carbon-depositing step CCHC* → CHC* + C* on the (10-11) face of ruthenium by r²SCAN+rVV10//rev-vdW-DF2 (remark: the same calculation in rev-vdW-DF2 missed its lab check) => transition-state energy relative to the adsorbed reactant 0.30 eV
the reaction Mo(PhEt)2* → Mo(PhEt)* + PhEt* on Mo(110) precovered with 9.1 H per nm², 1.75 nm² cell, PhEt: ethylbenzene by RPBE//rev-vdW-DF2 (remark: the path may rise further; only an estimate, as no saddle converged; the reactant is unbound in this method, so this means little) => transition-state energy relative to the adsorbed reactant 1.23 eV